Calculated properties

1. LaY2TaO7 (Cmcm): r²SCAN E above hull 0.0 meV per atom, energy of cohesion 7.36 eV per atom, crystal density 6.68 g cm⁻³, formation energy E<sub>f</sub> calculated with spin–orbit coupling (SOC) -3.721 eV per atom
2. monoclinic Li2SnO3 (C2/c): r²SCAN E above hull 0.0 meV per atom, energy of cohesion 4.55 eV per atom, crystal density 5.03 g cm⁻³, formation energy E<sub>f</sub> calculated with spin–orbit coupling (SOC) -2.053 eV per atom; vs lab value: density 4.98 g/cm³ (β, single crystal, X-ray density, X-ray diffraction)